DFT results

band alignment in DD-RSH-CAM (as a correction to r²SCAN+rVV10) run on TiLi₄S₄(0 0 1) slab (#23), against: water finished: DD-RSH-CAM driving force for photocatalytic hydrogen evolution at pH 7 = -1.34 eV, DD-RSH-CAM driving force for water oxidation at pH 7 = 3.25 eV, limiting overpotential available for photocatalytic splitting of neutral water from DD-RSH-CAM = -1.34 eV